## MgPo (No. 186), type: rock salt
derived from the RPA on a second structure type (on r²SCAN's orbitals) results
unsigned energy difference vs. the rock salt polymorph (RPA): 37 meV atom⁻¹

## zinc-blende InAs
derived from the RPA on a second structure type (on r²SCAN's orbitals) results
unsigned energy difference vs. the rock salt polymorph (RPA): 208 meV atom⁻¹

## MnTe (F-43m), type: rock salt
derived from the RPA on a second structure type (on r²SCAN's orbitals) results
unsigned energy difference vs. the rock salt polymorph (RPA): 3 meV atom⁻¹